Computed values

1. AgGa3As2S2 [No. 115]: DFT-r2SCAN (remark: without LO-TO splitting) top zone-centre optical mode 336 cm⁻¹
2. CrB-type scandium monosilicide: r²SCAN-L density of states N(E) averaged over approximately E_F ± 0.2 eV 0.516 states/eV per atom, avg. Fermi velocity v_F 4.292 10⁵ m/s
3. Ta2RuN [No. 187]: PBEsol+DMFT largest screened d-shell local moment in the paramagnetic phase 0.126 μB, largest instantaneous d-shell moment m_inst 1.550 μB, effective mass enhancement 1.059
4. Zr3NbC4 [No. 65]: DFT-HSE06 formation energy per atom -0.96 eV atom⁻¹
5. NbO [Pm-3m], +0.5% uniaxial strain along [111]: N12 (remark: without LO-TO splitting) top zone-centre optical mode 549 cm⁻¹
6. NbMoAs2 [No. 44]: DFT-PBEsol (remark: without LO-TO splitting) top zone-centre optical mode 301 cm⁻¹
7. Ba3Au2Zn2As4 [P-3m1], -1.5% uniaxial strain along [1-100]: SevenNet-l3i5 (machine-learned potential) wavenumber of the lowest-lying optical phonon at the Brillouin zone centre (negative if imaginary) 28.15 cm⁻¹
8. RaCd2P2 [No. 164]: DFT-r2SCAN wavenumber of the lowest-lying optical phonon at the Brillouin zone centre (negative if imaginary) 67.11 cm⁻¹
9. Li4TeSeS4 [No. 12]: DFT-HSE06 calculated density 3.175 g/cm³, average distance from each atom to its closest neighbor 2.487 Å, a-axis lattice constant 10.13 Å, lattice constant b 6.889 Å, unit cell dimension c 5.433 Å, angle between the a and c axes of the conventional cell 90.99 °
10. TaRhNi4 [No. 216], under biaxial strain of -1.5% in the (001) plane: DFT-PBEsol mean atomic volume 11.6 Å³ per atom
11. FeWF6 [No. 225]: sX-LDA calculated electronic band gap 1.80 eV
12. Co3Al2Ge2 [No. 71]: PET-OMat-S (machine-learned potential) (remark: without LO-TO splitting) top zone-centre optical mode 371 cm⁻¹
13. Lu2InSn3O6 [No. 12], under biaxial strain of -3% in the (010) plane: r²SCAN+SOC (remark: doubtful) E_strain 22.17 meV atom⁻¹
14. Rb3RhH6 [No. 225], -2.4% axial strain in the [110] direction: HISS+SOC calculated minimum direct band gap 5.152 eV
15. Ru4Zn2GaGe [No. 123]: r²SCAN+D3(BJ)-ATM mean atomic volume 13.3 Å³ per atom
16. Y2Ni4Si2AsP [No. 38]: DFT-PBEsol density of states N(E) averaged over approximately E_F ± 0.4 eV 0.499 states/eV per atom, polycrystalline shear modulus in the Voigt-Reuss-Hill approximation 78.95 GPa, Hill Young's modulus E_H 201.4 GPa, maximum zone-centre vibrational frequency of the computational cell 407.9 cm⁻¹, alloy formation enthalpy from the I4mm parent compounds YNi2SiP and YNi2SiAs 0.366 meV atom⁻¹, ν_H 0.276